We ran SevenNet-0 (machine-learned potential) on ordered Hg0.25Cd0.75S (space group Cm) and found that its formation enthalpy is -0.5 eV per atom.
We ran DFT-PBEsol on Li6ZnCl8 (space group Fm-3m) and found that its formation enthalpy is -1.7 eV per atom.
We ran AM05 on Fe3Pd4Ni2Si3 (space group P-3m1) (remark: doubtful: it includes the strain energy of another functional's geometry) and found that its formation enthalpy is -0.3 eV per atom.
We ran MACE-MPA-0 (machine-learned potential) on ordered TiS1.5Se0.5 (space group P3m1) (remark: doubtful: it includes the strain energy of another functional's geometry) and found that its formation enthalpy is -1.1 eV per atom.
When AgInCuSn (space group Pm) is calculated with vdW-DF-cx (remark: doubtful: it includes the strain energy of another functional's geometry), the formation enthalpy is 0.0 eV per atom.
When HfSnS4 (space group P2/m) is calculated with SCAN (remark: doubtful: it includes the strain energy of another functional's geometry), the formation enthalpy is -1.1 eV per atom.
We ran PBE+D3(BJ) on NbPtSe2Te2 (space group Pm) and found that its formation enthalpy is -0.4 eV per atom.
We ran DFT-PBE on CrMnP (space group P4/nmm) and found that its formation enthalpy is -0.4 eV per atom.